First-principles data

Compound	Space group	Functional	Formation energy [eV/atom]
Sr2BiO4	Pbam	r²SCAN	-2.25